{"compound": "InAsTe3", "space_group": "P2_1/m, no. 11", "method": "r2SCAN + SOC", "remark": "The undoped crystal's own electrons and holes change the coefficient by 10 μV/K or more up to 10²⁰ per cm³ at 300 K, up to 10²¹ at 600 K and up to 10²¹ at 900 K, and the second set's often at heavier doping and lower temperature too. Those values, of which some even have their sign reversed, hang on the overlap, and on giving electrons and holes the same relaxation time. r2SCAN can close a real gap. HSE06 gives these bands a gap of 0.09 eV", "intrinsic carrier conc. (T = 300 K) [cm⁻³]": 2.2e+19, "intrinsic carrier conc. (T = 600 K) [cm⁻³]": 5.1e+19, "intrinsic carrier conc. (T = 900 K) [cm⁻³]": 1.1e+20}
{"compound": "BiRhTeO6", "space_group": "P-31c, no. 163", "method": "r2SCAN + SOC", "remark": "The undoped crystal's own electrons and holes change the coefficient by 10 μV/K or more up to 10¹⁸ per cm³ at 900 K, and the second set's often at heavier doping and lower temperature too. Those values hang on the gap, and on giving electrons and holes the same relaxation time. r2SCAN usually makes a gap too narrow. HSE06 gives these bands a gap of 2.36 eV", "intrinsic carrier conc. (T = 600 K) [cm⁻³]": 2.8e+15, "intrinsic carrier conc. (T = 900 K) [cm⁻³]": 2.9e+17}
{"compound": "Ba2LaAg5Se6", "space_group": "C2/m, no. 12", "method": "r2SCAN + SOC", "intrinsic carrier conc. (T = 900 K) [cm⁻³]": 1e+16}
{"compound": "K2SrCdSb2", "space_group": "Pmc2_1, no. 26", "method": "r2SCAN + SOC", "remark": "The undoped crystal's own electrons and holes change the coefficient by 10 μV/K or more up to 10¹⁸ per cm³ at 600 K and up to 10¹⁹ at 900 K, and the second set's often at heavier doping and lower temperature too. Those values hang on the gap, and on giving electrons and holes the same relaxation time. r2SCAN usually makes a gap too narrow. HSE06 gives these bands a gap of 0.73 eV", "intrinsic carrier conc. (T = 300 K) [cm⁻³]": 5.4e+13, "intrinsic carrier conc. (T = 600 K) [cm⁻³]": 5.3e+16, "intrinsic carrier conc. (T = 900 K) [cm⁻³]": 7.6e+17}